Computed values

* orthorhombic VCsTeO6 in Ima2: DFT-r2SCAN D_calc 5.27 g/cm^3, decomposition energy (negative if stable) -31 meV per atom, E_coh 4.63 eV atom⁻¹